Simulation summary

According to r²SCAN, Mg₄Pd₅Be [Cmmm] has an energy of formation of -0.65 eV/atom.